wurtzite AlN (P63mc, hexagonal), Ge-Mg pair (GeAl–MgAl), charge +1, spin 1/2, about Cs symmetry, nucleus: Al with 4 N at 1.87 to 1.91 Å, 1.91 Å from the atom with the most spin, mean of 2 alike | DD-PBE0 on HSE06 geometries (remark: the isotropic part lacks core polarization) | ²⁷Al isotropic hyperfine coupling constant: -25.9 MHz | ²⁷Al dipolar hyperfine coupling b (A∥ = a_iso + 2b): 1.01 MHz
sapphire (Al2O3), Y-Zr pair (YAl–ZrAl), charge -1, spin 1, about C1 symmetry, nucleus: Al with 6 O at 1.73 to 2.05 Å, 3.64 Å from the atom with the most spin | r2SCAN on HSE06 geometries (remark: the isotropic part lacks core polarization) | ²⁷Al isotropic hyperfine coupling constant: 10.4 MHz | ²⁷Al dipolar hyperfine coupling b (A∥ = a_iso + 2b): 0.70 MHz
bixbyite Y2O3, Al-vacancy pair (AlY–VO), charge +1, spin 1/2, on the Y site with 6 O at a mean 2.28 Å, about C1 symmetry, nucleus: Al with 4 O at 1.83 to 1.88 Å, part of the defect, 3.72 Å from the atom with the most spin | DFT-HSE06 (remark: the isotropic part lacks core polarization) | ²⁷Al isotropic hyperfine coupling constant: -5.73 MHz | ²⁷Al dipolar hyperfine coupling b (A∥ = a_iso + 2b): 0.83 MHz